| compound | space group | method | remark | formation energy [eV per atom] |
|---|---|---|---|---|
| BaCd₂AgGe | I4mm, tetragonal | BLYP | doubtful: it includes the strain energy of another functional's geometry | -0.34 |
| RbLi₂Bi | Pmmn, orthorhombic | DFT (PBEsol) | - | -0.50 |
| Ni2In | Fd-3m | hybrid DFT (HSE06) | - | 0.03 |
| ordered Sn₀.₅Ge₀.₅As | I4̄2d, tetragonal | DFT (PBEsol) | - | 0.14 |
| ordered Cd₀.₆Zn₀.₄S₀.₈Te₀.₂ | R3m, rhombohedral | TM | doubtful: it includes the strain energy of another functional's geometry | -0.56 |
| ScHfTaO₆ | P4₂nm, tetragonal | r2SCAN+D3(BJ)-ATM | - | -3.59 |
| ordered Sr₁.₅Ca₀.₅Cu | P4/mmm, tetragonal | DFT (r2SCAN) | - | 0.07 |
| Nb₄AlSnC₂ | P6̄m2, hexagonal | SCAN+rVV10 | doubtful: it includes the strain energy of another functional's geometry | -0.55 |
| K2CaTa2O7 | I4/mmm | DFT (r2SCAN) | - | -2.97 |
| TiP2O6F2 | P-3m1 | DFT (LDA) | doubtful: it relaxed to a cell whose proportions differ from the given one's by over 8% | -2.85 |
| GaBNAs | P6̄m2, hexagonal | rev-vdW-DF2 | - | 0.15 |
| Ba₂ScLiO₄ | P4/mmm, tetragonal | MACE-MPA-0 (machine-learned potential) | - | -2.77 |
| In2GaAl2N5 | Cm | DFT (r2SCAN) | - | -0.77 |
| SrSnSe₂ | R3̄m, rhombohedral | PET-OMat-S (machine-learned potential) | - | -1.21 |
| ordered Ga₀.₂₅Al₀.₇₅As₀.₂₅Sb₀.₇₅ | Amm2, orthorhombic | PET-OMAD-S (machine-learned potential) | - | -0.16 |
| RuSn₂ | I4/mcm, tetragonal | DFT (PBEsol) | - | -0.19 |
| ScGaAl2N4 | P-42m | SCAN | doubtful: it includes the strain energy of another functional's geometry | -1.34 |
| AlB2-type YB₂ | - | rMS-RPBEl | - | -0.59 |
| AgCu₂Sn | P4mm, tetragonal | DFT (PBEsol) | - | 0.09 |
| SrLi₂S₂ | P3̄m1, trigonal | vdW-DF3-opt2 | - | -1.81 |
| Co₂AlGe₂ | P3̄m1, trigonal | RPA@r2SCAN | - | -0.21 |
| TaAl2W6Ti3 | Imm2 | MACE-MPA-0 (machine-learned potential) | - | -0.08 |
| RbKAlF₅ | Pmmm, orthorhombic | AM05 | doubtful: it includes the strain energy of another functional's geometry | -3.15 |
| AgHg2InSe3S | Cm | DFT (r2SCAN) | - | -0.37 |